Computed values

BaIn2Ge2As2 (R-3m, no. 166) / r2SCAN meta-GGA / theoretical bandgap energy 0.0 eV
antifluorite Mg2C / r2SCAN meta-GGA / theoretical bandgap energy 1.1 eV
Y8Cu4MnFe3O20 (Pm) / r2SCAN+U / modulus of rigidity 44 GPa / modulus of elasticity in tension 121 GPa
Ti4MnGaAl2 (Pmmm, no. 47) / r2SCAN meta-GGA / net spin moment 0.0 μB per atom
TaNb2Se5 (P6_3/mmc, no. 194) / r2SCAN+rVV10 / site magnetic moment (max.) 0.38 μ_B / magnetisation μ_0M 0.00 T / magnitude of the spin polarization at the Fermi level 0.00 % / lowest energy among non-FM spin configurations, referenced to FM -29 meV per magnetic atom
SrAu2S2 (I4_1/amd, no. 141), light: 405, lifetime: 1, gap: HSE06, bands: semilocal / a photovoltaic cell's simulation (drift-diffusion, with HSE06's gap and AMSET on r2SCAN's bands) / PCE under a 405 nm laser 53.3 % / V_oc under 405 nm laser irradiation 1.87 V / short-circuit current per unit incident power under 405 nm laser illumination 324 mA/W / fill factor under 405 nm laser illumination 88 %
CaGePN3 (Cmc21) / r2SCAN meta-GGA / volume per atom 14 Å³/atom
NbVS3 (P21/m) / r2SCAN+rVV10 / ρ_calc 4.56 g/cm3 / signed distance to the hull of all other phases (positive above) 108 meV/atom / cohesive energy per atom 5.45 eV per atom / density of states at the Fermi level 0.29 per eV per atom